Formula & Space group & Case & Method & Remark & Result \\
\hline
Bi2CaTe4 & R-3m & - & r²SCAN+rVV10 & - & exfoliation energy (E_exf) 18.1 meV Å⁻²; exfoliation energy excluding the vdW contribution 4.29 meV Å⁻² \\
CdRh2Sc(110) surface & Fm-3m & - & the study of adsorption in BEEF-vdW (on RPBE's structures) & - & BEEF-vdW ensemble uncertainty in the O adsorption energy 0.28 eV \\
Hg2CuTe3(010) surface & Imm2 & sites: 1 & RPA, on RPBE's structures & relaxed again to a volume 10% larger than its try's & ΔE_H* (RPA) -0.10 eV; CH3 adsorption energy (RPA) 0.36 eV; RPA adsorption energy of H relative to that of CH3 -0.46 eV \\
Ba2Ge5Si3O18 & P-6 & - & r2SCAN meta-GGA & - & B_0 125 GPa \\
CaAl2O4 (monocalcium aluminate) & P21 & (10-1) surface plane, atoms: as cut, against: SiC & r2SCAN meta-GGA & - & depth of the valence band maximum below the vacuum level in semilocal DFT 5.36 eV; χ (semilocal DFT) 0.37 eV \\
CoNd2Ge2 & C2/m & - & DFT (PBEsol) & - & B_0 86 GPa \\
Mo2Nd3Li3O12 & Ia-3d & - & r2SCAN meta-GGA & - & enthalpy of formation -2.83 eV atom⁻¹ \\
Au5Co4 & I4/mmm & - & r2SCAN meta-GGA & - & crystal density 15.05 g cm⁻³; energy above the lowest-energy combination of other phases 188 meV per atom; atomisation energy per atom 3.81 eV atom⁻¹; DOS at the Fermi level 0.61 per eV per atom \\
BiMoO4 & Pnna & - & r²SCAN+rVV10 & with most of the surface rearranged & surface energy weighted by Wulff facet area fractions 0.85 J/m^2; Wulff area ratio A_{hkl}/A_total for the dominant form 31 %; equilibrium crystal shape (ECS) flatness 1.17; equilibrium crystal shape (ECS) elongation 1.02; ECS sphericity 0.945; energy of formation of a 5 nm nanocrystal -1.743 eV atom⁻¹ \\
Mg7PtMo16O32 & P1 & - & r²SCAN+U & - & volume 12.2 Å3/atom \\
Ta3InO9 & P21/m & - & HSE06 hybrid DFT & - & magnetic moment 0.00 μB/atom \\
Hf2CuNaSe5 & Cmcm & - & r2SCAN meta-GGA & - & magnetic moment 0.00 μB/atom \\
Co4La2Ba2O11 & Pmmm & - & r²SCAN+U & - & crystal density 6.61 g cm⁻³; energy above the lowest-energy combination of other phases 18 meV per atom; DOS at the Fermi level 0.11 per eV per atom \\
Co3Fe3Si2 & Pmmm & - & r2SCAN meta-GGA & - & average energy of a set of vacancies 1.11 eV \\
Ni6Ba2As5 & I4/mmm & - & r2SCAN meta-GGA & - & shear modulus G 35 GPa; modulus of elasticity in tension 91 GPa \\
Bi3Ga5O12 & Ia-3d & - & HSE06 hybrid DFT & with spin-orbit coupling & energy above the lowest-energy combination of other phases 54 meV per atom \\
Pt2Ge5 & C2/c & interstitial F atom & r2SCAN meta-GGA & - & ΔV on adding one F atom 11.7 Å3; Δμ_tot of the cell upon incorporation of a single F atom 0.00 μ_B \\
Mg2Zr3O8 & C2/m & - & r2SCAN meta-GGA & - & volume 12.9 Å3/atom \\
Hf8Zr7TcO32 & P1 & - & r2SCAN meta-GGA & the magnetic order is undecided & maximum local moment m_max 1.71 μ_B; net magnetization 0.06 T; min(E_non-FM) − E_FM 0.0 meV per magnetic atom \\
ZnCd2MgTe4 & I-4 & - & r²SCAN+rVV10 & - & crystal density 5.26 g cm⁻³; energy above the lowest-energy combination of other phases 8 meV per atom; atomisation energy per atom 2.66 eV atom⁻¹ \\
In2ScS4 & R-3m & - & r²SCAN+rVV10 & - & exfoliation energy (E_exf) 17.9 meV Å⁻²; exfoliation energy excluding the vdW contribution 4.37 meV Å⁻² \\
SnAl4O7 & Pmn21 & - & r²SCAN+rVV10 & - & crystal density 3.53 g cm⁻³; energy above the lowest-energy combination of other phases 142 meV per atom; atomisation energy per atom 6.11 eV atom⁻¹ \\
monoclinic Pt3Si(110) surface & - & - & RPBE & - & energy of hydrogen adsorption with the revised Perdew–Burke–Ernzerhof (RPBE) functional -0.421 eV; RPBE-calculated adsorption energy E_ads for CO -1.57 eV; DFT-RPBE adsorption energy of atomic hydrogen minus that of CO 1.15 eV \\
Zr5Sn4 & P63/mcm & (10-12) surface & r2SCAN meta-GGA & - & surface formation energy 1.47 J/m^2 \\